With r2SCAN+U, we obtain for PbFe₂O₄ (R3) a net spin moment of 0.00 μB per atom.

With r2SCAN+rVV10, we obtain for LaPtAu (Imma) a net spin moment of 0.00 μB per atom.

Calculations on RbRu2O5F (I41md) with r²SCAN yield a net spin moment of 0.00 μB per atom.

Calculations on Ni₆B₂P (P6̄2m) with r²SCAN yield a net spin moment of 0.00 μB per atom.

With r2SCANh, we obtain for Cs2TeI6 (Fm-3m) a net spin moment of 0.00 μB per atom.

With r2SCAN+rVV10, we obtain for Ra₂BaTeS₂ (P3̄m1) a net spin moment of 0.00 μB per atom.

With r²SCAN, we obtain for TiOsP (P6̄2m) a net spin moment of 0.00 μB per atom.

Calculations on CoNi₃B₂ (Fmm2) with r²SCAN yield a net spin moment of 0.00 μB per atom.

With r²SCAN, we obtain for LaCd₂O₂(AsO₄) (Cmc2₁) a net spin moment of 0.00 μB per atom.

Calculations on CsCl-type indium arsenide with PBE yield a net spin moment of 0.00 μB per atom.

Calculations on Li2Mn3V2F12 (P312) with PBE yield a net spin moment of 0.47 μB per atom.

Calculations on K₂CuPdCl₆ (P2₁) with r2SCAN+rVV10 (remark: the magnetic order is undecided) yield a net spin moment of 0.10 μB per atom.

Calculations on Tl₂HfI₆ (P3̄) with r2SCAN+rVV10 yield a net spin moment of 0.00 μB per atom.

With r²SCAN, we obtain for Pb₂CdUO₆ (P2₁/c) a net spin moment of 0.00 μB per atom.

With r²SCAN, we obtain for NaLuHg₂F₆ (Cmcm) a net spin moment of 0.00 μB per atom.

Calculations on RbCuMoS₄ (I4̄) with r²SCAN yield a net spin moment of 0.00 μB per atom.

Calculations on bismuthinite (bismuth sulfide) with r2SCAN+rVV10 yield a net spin moment of 0.00 μB per atom.

Calculations on NaTa₃N₅ (Cmcm) with r²SCAN yield a net spin moment of 0.00 μB per atom.

With r2SCAN+rVV10, we obtain for zinc phosphorus triselenide (P3̄1m) a net spin moment of 0.00 μB per atom.

With r2SCAN+rVV10, we obtain for Eu4P2O (I4/mmm) a net spin moment of 4.00 μB per atom.

With PBE, we obtain for La3Sn2I (C2/m) a net spin moment of 0.00 μB per atom.

Calculations on Na₂ZnAlF₇ (Imma) with r²SCAN yield a net spin moment of 0.00 μB per atom.

Calculations on tavorite-type lithium cobalt fluorosulfate with r²SCAN (remark: the magnetic order is undecided) yield a net spin moment of 0.38 μB per atom.

Calculations on Na₃Mn₂Sn₂ (P6/mmm) with r²SCAN yield a net spin moment of 1.28 μB per atom.